Computed values

We ran r2SCAN+rVV10 on Ba4RhO [P2/m, No. 10] and found that its single-layer total magnetization is 1.01 μB per formula unit, its layer thickness z_max − z_min from atomic coordinates is 3.21 Å, its centre-to-centre layer separation in the crystal is 7.38 Å and its shortest interlayer contact is 4.70 Å.
We ran HSE06 on the (111) surface of Mg6SeS5 [C2/m] (ending in Mg2S2 over Mg2SeS, from the bulk band edges) and found that its CBM depth below vacuum is 2.38 eV.
We ran HSE06 on an ordered Sr0.8Ca0.2Te(112) slab [I4/mmm, No. 139] (outermost layer SrTe, subsurface SrTe and CaTe, from the bulk band edges) and found that its CBM depth below vacuum is 2.48 eV.
We ran HSE06 on an AgCd2InSe4(101) slab [I-42m, No. 121] (outermost layer half a layer of Ag, subsurface Se, from the bulk band edges) and found that its ionisation energy is 6.08 eV.
We ran r2SCAN with HSE06 band edges on lithium on the beryllium site (LiBe) in Be2SnGeP4 [I-4, No. 82] (crystallographic site 2c, frac. coords. [0, 0.5, 0.25]) and found that its (1-/0) thermodynamic transition level above the valence band edge is 0.04 eV and its (1-/0) thermodynamic transition level below the conduction band edge is 1.59 eV.
We ran r²SCAN on the (001) surface of La3In5 [Cmcm] (ending in half a plane of In over 2 La and, on the other side, ending in half a plane of In over LaIn3) and found that its surface energy averaged over both terminations is 1.03 J m-2 and its azimuthally averaged mean surface stress (tensile > 0) is 0.5 N/m.
When antisite tellurium on the zinc sublattice (TeZn) in ordered Cd0.8Zn0.2Te [R3m, No. 160] is calculated with DD-RSH-CAM, the (2-/1-) thermodynamic transition level above the valence band edge is 1.69 eV and the (2-/1-) thermodynamic transition level below the conduction band edge is 0.29 eV.
We ran HSE06 on a zircon lutetium orthovanadate(100) slab (outermost layer O, subsurface LuVO2, from the bulk band edges) and found that its ionisation energy is 8.82 eV.